[DFT-PBEsol] Sn3Pb3S2Se4 (space group C2), +1% biaxial strain in the (010) plane: ΔE vs. the undeformed cell = 1.678 meV atom⁻¹, mean in-plane stress (negative in compression) = 1.004 GPa